Calculated properties

Compound  Space group  Method  Result  measured
tetragonal Hf2NbCN2  I4mm  DFT (PBEsol)  density 11.97 g/cm³; mean distance to the nearest neighbour 2.217 Å; lattice constant a 3.172 Å; lattice constant c 13.51 Å; mean distance from the Nb site to its 6 nearest neighbours 2.245 Å  -
monoclinic Zn2Ta2O7 (zinc tantalum oxide)  C2/m  DFT (PBE)  density 6.516 g/cm³; mean distance to the nearest neighbour 1.896 Å; lattice constant a 6.792 Å; lattice constant b 8.675 Å; lattice constant c 5.398 Å; β of the conventional cell 104.3 °  -
rock-salt potassium bromide  -  DFT (PBEsol)  density 2.842 g/cm³; mean distance to the nearest neighbour 3.264 Å; lattice constant a 6.528 Å; mean distance from the K site to its 6 nearest neighbours 3.264 Å  density 2.75 g/cm³ (cubic, specific gravity), a = 6.59 Å (rock salt, single crystal, X-ray diffraction)
monoclinic Al6P4AsSb  Cm  DFT (PBE)  density 2.942 g/cm³; mean distance to the nearest neighbour 2.413 Å; lattice constant a 20.79 Å; lattice constant b 4.003 Å; lattice constant c 6.938 Å; β of the conventional cell 109.4 °  -
tetragonal calcium tungstate  I4_1/a  DFT (PBEsol)  density 6.229 g/cm³; mean distance to the nearest neighbour 1.897 Å; lattice constant a 5.223 Å; lattice constant c 11.25 Å; mean distance from the W site to its 4 nearest neighbours 1.793 Å  density 6.12 g/cm³ (tetragonal, 293 K, X-ray density), a = 5.243, c = 11.376 Å (scheelite, single crystal, single-crystal X-ray diffraction)
Ti2Re2S7Se  P3m1  PBE+D3(BJ)  density 6.000 g/cm³; mean distance to the nearest neighbour 2.412 Å; lattice constant a 3.248 Å; lattice constant c 23.37 Å; mean distance from the Ti site to its 6 nearest neighbours 2.413 Å  -
trigonal TlGaSSe  P3m1  PBE+D3(BJ)  density 6.170 g/cm³; mean distance to the nearest neighbour 2.543 Å; lattice constant a 3.871 Å; lattice constant c 15.97 Å; mean distance from the Tl site to its 4 nearest neighbours 2.679 Å  -
CaTiCd4Sb4  P2/m  DFT (PBEsol)  density 6.567 g/cm³; mean distance to the nearest neighbour 2.893 Å; lattice constant a 7.196 Å; lattice constant b 4.728 Å; lattice constant c 7.615 Å; β of the conventional cell 90.52 °  -